Q: What does vdW-DF3-opt1 give for Al$_{4}$GaSb$_{5}$ (I$\bar{4}$) (remark: doubtful)?
A: The CBM effective mass is 0.06 m_0.

Q: What does LDA give for CH$_{4}$N$_{2}$Se (P2$_{1}$2$_{1}$2) (pressurized to 2 GPa)?
A: The CBM effective mass is 1.15 m_0.

Q: What does PBEsol give for Ba2AsBr (R-3m)?
A: The CBM effective mass is 0.43 m_0.

Task: estimate the HLE16 result for Mg$_{3}$Pb$_{3}$Se$_{5}$Te (P3m1) (in the unit cell of Mg$_{3}$Cd$_{3}$Se$_{5}$Te).
Answer: CBM effective mass 0.79 m_0

Task: estimate the HISS result for C18H12N4 (P-1) (at 0.5 GPa).
Answer: CBM effective mass 1.43 m_0

Task: estimate the PBEsol+D3 result for Al$_{4}$GaP$_{5}$ (I$\bar{4}$) (in the unit cell of Al$_{4}$GaAs$_{5}$) (remark: doubtful).
Answer: CBM effective mass 0.35 m_0

Q: What does r2SCAN give for Pb$_{5}$S$_{2}$SeTe$_{2}$ (C2/m) (remark: doubtful)?
A: The CBM effective mass is 0.16 m_0.

Q: What does LDA give for Cs$_{2}$ScI$_{5}$ (P4/mmm) (remark: doubtful)?
A: The CBM effective mass is 2.86 m_0.

Task: estimate the BEEF-vdW result for Sr$_{2}$SeI$_{2}$ (R$\bar{3}$m).
Answer: CBM effective mass 0.83 m_0

Task: estimate the r2SCAN result for Ba$_{3}$RhC$_{3}$N$_{3}$ (P6$_{3}$/m) (uniaxial strain ε = -1.6% along [11$\bar{2}$0]).
Answer: CBM effective mass 0.73 m_0

Task: estimate the r2SCAN result for BaScCuSe$_{3}$ (Cmcm).
Answer: CBM effective mass 0.68 m_0

Q: What does r2SCAN give for Cs$_{2}$Hg$_{2}$Br$_{2}$I$_{3}$Cl (Pm) (uniaxial strain ε = -1.6% along [001])?
A: The CBM effective mass is 0.61 m_0.

Task: estimate the rev-vdW-DF2 result for CB$_{4}$Cl$_{6}$O (R3m).
Answer: CBM effective mass 3.28 m_0

Task: estimate the r2SCAN result for CdZn$_{4}$SeTe$_{4}$ (Cm) (+1.2% [0001]/[1$\bar{1}$00] shear strain).
Answer: CBM effective mass 0.13 m_0

Task: estimate the r2SCAN result for monoclinic AlNbO$_{4}$ (C2/m) (uniaxial strain ε = -0.8% along [010]) (remark: doubtful).
Answer: CBM effective mass 1.36 m_0

Task: estimate the r2SCAN result for Y3TaO7 (Cmcm) (remark: doubtful).
Answer: CBM effective mass 1.46 m_0

Task: estimate the PBEsol result for Ag$_{2}$ZnSiSSe$_{3}$ (Cm) (under biaxial strain of -2.4% in the (001) plane).
Answer: CBM effective mass 0.13 m_0

Task: estimate the HSE06+D3(BJ) result for C$_{6}$N$_{6}$O$_{3}$ (P2$_{1}$) (under biaxial strain of +0.75% in the (001) plane) (remark: doubtful: the cell may not be fully relaxed).
Answer: CBM effective mass 2.48 m_0

Task: estimate the PBEsol result for Cs2NaCoC6N6 (Fm-3m) (+3.6% biaxial strain in the (001) plane) (remark: doubtful: two programs disagree under PBEsol).
Answer: CBM effective mass 6.20 m_0

Q: What does GAM give for CuVF6 (R-3) (remark: doubtful)?
A: The CBM effective mass is 2.13 m_0.

Task: estimate the AK13 result for scheelite SrWO$_{4}$ (uniaxial strain ε = +1.5% along [110]) (remark: doubtful).
Answer: CBM effective mass 4.16 m_0

Task: estimate the r2SCAN result for InGa$_{4}$AlAs$_{6}$ (Pmm2).
Answer: CBM effective mass 0.06 m_0

Task: estimate the r²SCAN+rVV10 result for MgZn2Cl6 (C2/m).
Answer: CBM effective mass 0.45 m_0

Q: What does rVV10 give for C$_{14}$H$_{12}$Br$_{4}$ (P$\bar{1}$) (pressurized to 0.5 GPa)?
A: The CBM effective mass is 0.91 m_0.